DFT results

[HSE12] Ba3LaTi4O12 (P4/mmm), Sr substituting for Ba (site 2 of 3), 1 in 6: density of states within about 0.4 eV of the Fermi level = 0.165 states/eV per atom
[HLE17] FeAl3Si2 (Pbcn, orthorhombic), Bi_{Si} center, 1/8 substitution: density of states within about 0.4 eV of the Fermi level = 0.233 states/eV per atom
[HSEsol] CaPtIn5 (P4/mmm, tetragonal), Fe_{Pt} center, 1/4 substitution: density of states within about 0.4 eV of the Fermi level = 0.306 states/eV per atom, spin polarisation near the Fermi level = -3.30 %, net spin moment of the cell = 2.498 μB, largest spin moment on one atom = 2.903 μB
[DFT-HSE06] B2 RuAl, In_{Ru} center, 1/16 substitution: density of states within about 0.4 eV of the Fermi level = 0.449 states/eV per atom
[r2SCAN+rVV10] Y3HfNi8 (R3m, rhombohedral): density of states within about 0.4 eV of the Fermi level = 0.640 states/eV per atom
[DFT-r2SCAN] Mg3ZnGa4 (P-1), neutral Ga-on-Zn antisite, 32-atom cell: density of states within about 0.4 eV of the Fermi level = 0.333 states/eV per atom
[r2SCAN+D3(BJ)] Nb4VC2N3 (P3m1, trigonal), Va_{C}[0] center (next to 3 Nb and 3 V), 40 atoms per supercell: density of states within about 0.4 eV of the Fermi level = 0.430 states/eV per atom
[DFT-r2SCAN] Ca2CuO3 (Immm, orthorhombic): density of states within about 0.4 eV of the Fermi level = 0.123 states/eV per atom
[DFT-HSE06] ScSi2 (C2/c), Lu substituting for Sc, 1 in 16: density of states within about 0.4 eV of the Fermi level = 0.320 states/eV per atom
[DFT-r2SCAN] RuPtO4 (I4_1md, tetragonal), Vac_{Pt}[0] center, 24 atoms per supercell: density of states within about 0.4 eV of the Fermi level = 0.523 states/eV per atom
[DFT-r2SCAN] Cu3Ge (P6_3/mmc, hexagonal), Cu_{Ge}[0] center, 24 atoms per supercell: density of states within about 0.4 eV of the Fermi level = 0.281 states/eV per atom
[DFT-PBEsol] TiMo2CrN4 (Cm): density of states within about 0.4 eV of the Fermi level = 0.498 states/eV per atom, largest spin moment on one atom = 1.216 μB
[rVV10] Ti3CN2 (Cmcm, orthorhombic): density of states within about 0.4 eV of the Fermi level = 0.365 states/eV per atom
[DFT-HSE06] ordered Ta0.5Nb0.5WCo3Ni3 (Imm2, orthorhombic): density of states within about 0.4 eV of the Fermi level = 0.354 states/eV per atom
[DFT-PBEsol] Ir2Co (C2/m, monoclinic), Mn_{Co} center, x_Mn = 25%: density of states within about 0.4 eV of the Fermi level = 1.210 states/eV per atom, spin polarisation near the Fermi level = 6.46 %, net spin moment of the cell = 5.828 μB, largest spin moment on one atom = 2.041 μB
[DFT-PBEsol] Ag7Cu2In3 (Pm, monoclinic), Sn_{In} center (12-fold site), 1/9 substitution: density of states within about 0.4 eV of the Fermi level = 0.296 states/eV per atom